According to ωB97X-D3(BJ), the gas-phase Nb(C2H5)F4···Zn(C2H5)2 adduct formed prior to ligand exchange to Nb(C2H5)2F3 and Zn(C2H5)F (S = 0) has an entropy with respect to the infinitely separated reactants (298 K, 1 bar) of -177.1 J/(mol K) and a sum of Hirshfeld charges on the atoms of the first reactant of -0.02 e.

According to ωB97X-D3(BJ), the reactant complex of the gas-phase oxidative addition Ir(MeCp) + HBr → IrH(MeCp)Br (S = 1) has an entropy with respect to the infinitely separated reactants (298 K, 1 bar) of -136.0 J/(mol K), a sum of Hirshfeld charges on the atoms of the first reactant of -0.21 e and a net spin population on the first reactant fragment of 1.91.

At the ωB97X-D3(BJ) level, an intermediate of the gas-phase ligand exchange Ru(CH2CHCH2)2(cod) + Al(CH3)3 → Ru(CH2CHCH2)(CH3)(cod) + Al(CH2CHCH2)(CH3)2 (singlet, with both the old and the new bonds; cod: 1,5-cyclooctadiene) shows an entropy with respect to the infinitely separated reactants (298 K, 1 bar) of -185.4 J/(mol K), a d(Ru–Al) of the additional bond between the reactants of 2.56 Å, a MBO of the extra Ru–Al bond between the two reactants of 0.29 and a sum of Hirshfeld charges on the atoms of the first reactant of 0.14 e.

At the ωB97X-D3(BJ) level, the reactant complex of the gas-phase ligand exchange WH(CH3)5 + BH3 → WH2(CH3)4 + BH2CH3 (singlet) shows an entropy with respect to the infinitely separated reactants (298 K, 1 bar) of -177.1 J/(mol K), a d(W–B) of the additional bond between the reactants of 2.47 Å, a MBO of the extra W–B bond between the two reactants of 0.50, a d(H–B) of the additional bond between the reactants of 1.30 Å, a MBO of the extra H–B bond between the two reactants of 0.52 and a sum of Hirshfeld charges on the atoms of the first reactant of 0.21 e.

At the ωB97X-D3(BJ) level, an intermediate of the gas-phase ligand exchange Co(Me-amd)2 + AlH3 → CoH(Me-amd) + AlH2(Me-amd) (quartet, with both the old and the new bonds; Me-amd: N,N'-dimethylacetamidinate) shows an entropy with respect to the infinitely separated reactants (298 K, 1 bar) of -175.1 J/(mol K), a d(Co–Al) of the additional bond between the reactants of 2.45 Å, a MBO of the extra Co–Al bond between the two reactants of 0.41, a d(Co–H) of the additional bond between the reactants of 1.86 Å, a MBO of the extra Co–H bond between the two reactants of 0.29 and a sum of Hirshfeld charges on the atoms of the first reactant of 0.07 e.

At the ωB97X-D3(BJ) level, the pre-reactive complex for the oxidative addition reaction Pt(CH3)2(CO) + CH3OH → PtH(CH3O)(CH3)2(CO) in the gas phase (S = 0) shows an entropy with respect to the infinitely separated reactants (298 K, 1 bar) of -159.3 J/(mol K) and a sum of Hirshfeld charges on the atoms of the first reactant of -0.17 e.

According to ωB97X-D3(BJ), the reactant complex of the gas-phase abstraction Sb(N(CH3)2)3 + O → Sb(CH3NCH2)(N(CH3)2)2 + OH (triplet) has an entropy with respect to the infinitely separated reactants (298 K, 1 bar) of -87.7 J/(mol K), a d(Sb–O) of the additional bond between the reactants of 1.83 Å, a MBO of the extra Sb–O bond between the two reactants of 1.51, a sum of Hirshfeld charges on the atoms of the first reactant of 0.54 e and a net spin population on the first reactant fragment of 1.93.

According to ωB97X-D3(BJ), the reactant complex of the gas-phase ligand exchange TaH2(CH3)Cl2 + BH3 → TaH3Cl2 + BH2CH3 (singlet) has an entropy with respect to the infinitely separated reactants (298 K, 1 bar) of -160.7 J/(mol K), a d(Ta–B) of the additional bond between the reactants of 2.26 Å, a MBO of the extra Ta–B bond between the two reactants of 0.60, a d(Ta–H) of the additional bond between the reactants of 2.17 Å, a MBO of the extra Ta–H bond between the two reactants of 0.22 and a d(H–B) of the additional bond between the reactants of 1.26 Å.